Calculated properties

compound & symmetry & theory & result \\
\hline
Ge3N4 & Imma & HSE06 & calculated minimum direct band gap 2.05 eV; calculated band gap with SOC 2.05 eV \\
RbSc3In3(NO2)F20 & P-1 & r2SCAN & calculated minimum direct band gap 4.01 eV \\
barium yttrium gold selenide BaYAuSe$_3$ & #63 & HSE06 & calculated minimum direct band gap 2.20 eV; calculated band gap with SOC 1.88 eV \\
Li3LaAs2 & P63mc & r2SCANh & calculated minimum direct band gap 2.35 eV; calculated band gap with SOC 1.74 eV; theoretical density 4.17 g/cm^3; formation energy with respect to competing phases 36 meV atom⁻¹ \\